First-principles data

[PBEsol] rutile TiO2/ZrO2 (100) superlattice, 2 then 2 cation planes per repeat, zero-stress cell, Pc (No. 7) (remark: not checked against measurements): computed bandgap = 2.42 eV
[r2SCAN with HSE06 band edges] LiNbO3-type lithium metatantalate, Ti in an interstitial position (Ti_i) (remark: a lower state may be missing; the guest may have taken a host atom's site; such peaks were too low in GaN): vertical emission energy for radiative hole capture by the +3 state = 2.85 eV
[r2SCAN-D4//ωB97X-D3(BJ)] gaseous WCl(NH2), name: amidochlorotungsten (remark: the singlet is spin-contaminated, so the true gap may differ much; a ground state's spin is unsure): singlet–quintet electronic energy gap, E(singlet) − E(quintet) = 0.54 eV
[B2GP-PLYP-D3(BJ)//ωB97X-D3(BJ)] gas-phase dissociative ionization e⁻ + SiH3(NMe2) → SiH3 + NMe2⁺ + 2 e⁻ (remark: not checked against measurements; a ground state's spin is unsure; the ion is taken intact, though it has a lower isomer): 0 K thermochemical threshold energy = 12.60 eV
[HSE06] adatom of H on free-standing monolayer MoS2 (2H) under 2% biaxial tension (remark: such values missed their lab check): donor level (+/0) above Ev = 1.14 eV, donor level (+/0) below Ec = 0.61 eV, ε(+1/0) − E_vac = -5.14 eV, acceptor level (0/-) above Ev = 1.96 eV, acceptor level (0/-) below Ec = -0.21 eV, ε(0/-1) − E_vac = -4.32 eV
[PBEsol + Boltzmann transport with a constant mean free path] hexagonal GaMgY in No. 189, after r2SCAN structural relaxation (remark: the same calculation in r2SCAN missed its lab check; the mean Hall coefficient's sign depends on the scattering that is assumed; so anisotropic that a polycrystal's value can lie far from the mean): normal Hall coefficient at 295 K (low field along a, negative for n-type conduction) = -74.6 ×10⁻¹⁰ m³/C, initial slope dρ_H/dB of the ordinary Hall resistivity at 295 K for B ∥ c (negative if electron-like) = 29.1 ×10⁻¹⁰ m³/C, ordinary RH at 295 K (low-field limit, directional average, negative if electron-like) = -40.0 ×10⁻¹⁰ m³/C
[RPBE on rescaled r2SCAN geometries] cubic molybdenum (Mo) in No. 229, free-standing [111] nanowire (d = 0.94 nm), 12 atoms in one repeat length (remark: functionals differ widely on its moments): g(EF), electronic density of states per atom at the Fermi level = 1.28 states/(eV atom)
[r2SCAN ΔSCF on r2SCAN+rVV10 geometries] bare Ru(0001), N atom (in C6H18N3Sn; bonded to 2 C and Sn) of reacted Sn(NMe2)4 (split into C6H18N3Sn (on Ru) and C2H6N (on Ru)), coverage 0.99 per nm² (remark: its lab check passed, but had no case like this; other products may be lower; the hole is probably overscreened in this small cell; a charge-transfer final state, so the main line may lie higher): binding energy Eb of the nitrogen 1s level with respect to the Fermi energy after calibration to one experimental line = 398.02 eV
[HSE06 ΔSCF on r2SCAN geometries] aluminium nitride (AlN), substitutional Ti on the Al site (Ti_Al), charge +1, atom: N with 3 Al at 1.91 to 1.93 Å and 1 Ti at 1.92 Å, 1.9 Å from the defect (remark: such values missed their lab check): N 1s core-level shift (CLS) referenced to the ideal bulk crystal = 0.77 eV
[PBEsol] Gd:HfO2 in the antipolar Pbca phase, 6.25 cation% Gd, with compensating V_O on 1.56% of O sites, cell and ions relaxed to zero stress, single Hf30Gd2O63 SQS cell (remark: not checked against measurements): ΔE relative to the polar Pca2_1 phase = -11.1 meV per formula unit
[PBEsol ΔSCF on r2SCAN geometries] 4H-carborundum, F–vacancy complex (F_C–V_C), 4H polytype, charge -1, on the C site with 4 Si at 1.89 Å, atom: Si with 2 C at 2.19 to 2.20 Å, 3 Si at 2.31 to 2.44 Å and 1 F at 2.58 Å, 1.0 Å from the defect (remark: such values missed their lab check; the frozen core may make Si's shifts 10 to 20% too large): Si 2p core-level shift relative to the same site in the perfect crystal = -1.30 eV, Si 2p BE shift referenced to the mean over Si sites in the pristine host = -1.28 eV
[r2SCAN+rVV10] SiH3(NiPr2) on clean Si0.5Ge0.5(100), p(2×2) reconstruction with asymmetric (buckled) dimers, molecular adsorption, coverage 0.82 nm⁻² (remark: one random arrangement of the alloy): shortest bond from adsorbate H to surface Si = 1.67 angstrom, largest change in silicon-hydrogen bond length on adsorption = 0.116 angstrom, largest change in silicon-nitrogen bond length on adsorption = -0.027 angstrom, largest change in carbon-nitrogen bond length on adsorption = 0.013 angstrom